1. MgZrPd6 in P4/mmm: r2SCAN meta-GGA ΔEf -0.68 eV/atom
2. Ca2IrAl in R3m: r2SCAN+rVV10 elastic shear modulus 11.6 GPa, modulus of elasticity 31.4 GPa, ν 0.35, crystal density 4.38 g/cm³, bulk modulus under hydrostatic loading 26.6 GPa, universal anisotropic index 2.3
3. Rb2PuSe3 in C2/m: r2SCAN+rVV10 E_VBM − E_VBM(opposite spin) 0.37 eV, E_CBM(opposite spin) − E_CBM 1.49 eV
4. CuSe3O9 in Cc: r2SCAN meta-GGA ΔEf -0.57 eV/atom
5. Ba3Sn2VO9 in C2/m: r2SCAN+U K0 160 GPa
6. CuCoMnO4 in P4122: r2SCAN+U O 2p PDOS per atom integrated over occupied states 5.0, band center ε_2p − E_VBM of occupied O states -4.91 eV
7. Y4Ir4Ga in C2/m: r2SCAN meta-GGA ε′(633 nm) -0.58, imaginary part of the relative permittivity at 633 nm 19
8. Y2Nb3Ge4 in Pnma: r2SCAN meta-GGA elastic constant C44 103 GPa, elastic constant C55 87.5 GPa, elastic constant C66 84.4 GPa
9. La2Sc2Ge2H in I4/mmm: r2SCAN meta-GGA La 5d PDOS per atom integrated over occupied states 2.1, barycentre of the filled part of the La 5d band referenced to the Fermi energy -1.85 eV, La 4f PDOS per atom integrated over occupied states 0.1, barycentre of the filled part of the La 4f band referenced to the Fermi energy -1.46 eV, Sc 3d PDOS per atom integrated over occupied states 1.8, barycentre of the filled part of the Sc 3d band referenced to the Fermi energy -1.86 eV
10. Ba2AuO4 in I4/mmm: r2SCAN meta-GGA ΔEf -1.83 eV/atom
11. BaCuMgSe3 in Cmcm: r2SCAN meta-GGA PDOS(EF) of barium 5d orbitals per eV per atom of Ba 0.13, PDOS(EF) of copper 3d orbitals per eV per atom of Cu 1.01, PDOS(EF) of selenium 4p orbitals per eV per atom of Se 0.90
12. Sc2TiTe4 in C2/m: r2SCAN+rVV10 shifted to the HSE06 gap refractive index in the long-wavelength limit 3.66, high-frequency dielectric constant 13.4, refractive index at a wavelength of 589 nm 3.19, zero-frequency electronic birefringence Δn(0) 0.618, double refraction for 589 nm light 0.495, direct absorption onset at α = 1 μm⁻¹ 1.06 eV
13. C3H6N10O2 in Pc: r2SCAN+rVV10 N 2p PDOS per atom integrated over occupied states 3.3, band center ε_2p − E_VBM of occupied N states -4.82 eV
14. ScPd2Sb in Pmmn: r2SCAN meta-GGA unscreened Drude ħω_p 1.94 eV, unscreened plasma energy (minimum over polarisation directions) 1.71 eV, lowest plasmon energy ħω_pl 12.47 eV, solar absorptance of an opaque sample 48 %, luminous transmittance T_lum for a 10 nm thin film 25 %, hyperbolic bandwidth 0.00 eV
15. FeRuIr4 in Cmc21: r2SCAN meta-GGA cell volume per atom 13.8 A^3/atom
16. K3Nb3Si2O13 in P-62c: r2SCAN meta-GGA electron effective mass m* 1.20 m0
17. Ba5Ru2O9Br2 in P63/mmc: r2SCAN meta-GGA (remark: With all its spins parallel, the crystal lies 304 meV per spin above this order in r2SCAN, which is far more than in the model. So its spins don't follow the model, and none of these values can be relied on) mean atomic spin moment of ruthenium including its induced spin density 2.9 μB
18. Tl5AcSe4 in C2/m: r2SCAN+rVV10 avg. Bader charge (Tl) 0.47 e, avg. Bader charge (Ac) 1.98 e, avg. Bader charge (Se) -1.08 e
19. ThCuAsO in P4/nmm: r2SCAN meta-GGA minimum Th–O interatomic distance 2.40 Å, minimum Cu–As interatomic distance 2.48 Å
20. Ni8As2P in Immm: r2SCAN meta-GGA minimum Ni–P interatomic distance 2.25 Å, minimum Ni–As interatomic distance 2.30 Å
21. Gd2Pd2Pb in P4/mbm: r2SCAN meta-GGA D(EF) 0.50 per eV per atom
22. VCo15Ni4 in P4/mmm: r2SCAN meta-GGA ħω_p 4.46 eV, root mean square (RMS) electron velocity on the Fermi surface 3.06 ×10⁵ m/s, ρ0λ product 9.85 ×10⁻¹⁶ Ω m², min. plasma freq. 3.44 eV, largest principal value of ωp 4.89 eV, electrical resistivity times electron mean free path (ρ·λ) for transport along the best axis 8.28 ×10⁻¹⁶ Ω m²
23. NiPd5 in P4/mmm: HSE06 hybrid DFT computed band gap 0.00 eV
24. Li6MoN4 in P42/nmc: r2SCAN meta-GGA Vzz(Mo) 9.46 ×10²¹ V/m², electric field gradient asymmetry η at the molybdenum nucleus 0.00, absolute value of the nuclear quadrupole coupling constant of molybdenum 5.03 MHz, highest-frequency Mo NQR line 1.51 MHz, Vzz(N) 1.31 ×10²¹ V/m², electric field gradient asymmetry η at the nitrogen nucleus 0.91